Calculated properties

Within r2SCAN meta-GGA, Cl_i in Hf2NbC2 (C2/c, No. 15) is found to have an interstitial chlorine binding energy of 0.70 eV, a ΔV_rel(Cl_i) of 11.0 Å3 and a Cl-induced change in net cell magnetic moment (one atom added) of 0.00 μB.
Within HSE06 hybrid DFT, monoclinic Rb2MoO4 is found to have a theoretical smallest direct band-gap energy Eg,dir of 6.11 eV and a bandgap calculated with spin–orbit coupling (SOC) of 6.00 eV.
Ca2MnF6 (I4/mmm, No. 139) was studied in r2SCAN+U+rVV10, where its density equals 3.64 g/cc and its decomposition energy (negative if stable) equals 16 meV/atom.
Ti3CO2 (010) (Fddd, No. 70) was studied in r2SCAN meta-GGA, where its molecular N2 adsorption energy (DFT, r2SCAN) equals -0.72 eV.
Within HSE06 hybrid DFT, Bi2(SO4)3 (C2/c, No. 15) is found to have a theoretical energy gap of 6.02 eV.
Within r2SCAN meta-GGA, MoIr5 (Cmmm, No. 65) is found to have a net magnetization of 0.00 μB per atom.
Within r2SCAN+rVV10, BiMg2O2(AsO4) (Cmcm, No. 63) is found to have an energy separation to the next conduction band at the CBM of 1.30 eV, a minimum splitting between the top two valence bands near the VBM of 0.00 eV, a mh* along the lightest direction of 1.66 m_e, an effective hole mass mh* along the direction of largest mass of 14.77 m_e, an energy separation between the VBM and the opposite-spin valence band edge of 0.00 eV and an energy separation to the next band at the valence band maximum of 0.06 eV.
ZrNbAl6 (P4/mmm, No. 123) was studied in r2SCAN meta-GGA, where its net magnetization equals 0.00 μB per atom.
Within HSEsol, Cd8Al8BiSb7Te8 (P1, No. 1) is found to have a formation enthalpy of -0.37 eV/atom.
Dy5Zn3 (P4/mmm, No. 123) was studied in r2SCAN meta-GGA (remark: 4f moments left out; the magnetic order is undecided), where its maximum local magnetic moment equals 0.14 μB, its volume magnetization μ0M equals 0.08 T, its absolute value of the spin polarization at EF equals 3 % and its energy gain of the FM state over the most stable alternative spin configuration equals 3 meV per magnetic atom.
Within RPBE, the (01-15) surface of Nd2Ga2Se (R-3m) is found to have a DFT (RPBE) adsorption energy for H* of -0.16 eV.
SrAu2F8 (101) (I422, No. 97) was studied in G0W0 from r2SCAN, with the vacuum from r2SCAN, where its G0W0 ionization potential equals 11.50 eV and its depth of the G0W0 quasiparticle conduction band edge below the vacuum level equals 4.96 eV.
Within DFT (PBEsol), Lu3Pd2Ga9 (Immm, No. 71) is found to have a K0 of 104 GPa.
Within r2SCAN meta-GGA, LaCoIn4 (Cmcm) is found to have a maximum local magnetic moment of 1.09 μB, a volume magnetization μ0M of 0.00 T, an absolute value of the spin polarization at EF of 0.00 % and an energy gain of the FM state over the most stable alternative spin configuration of -22 meV per magnetic atom.
Within r2SCAN+rVV10, the (0001) surface of YPtAs (P63/mmc) is found to have a work function φ of 2.38 eV.
The (111) surface of BiGa26N27 (Fm-3m) was studied in r2SCAN meta-GGA (remark: may be polar), where its surface energy γ equals 1.68 J/m².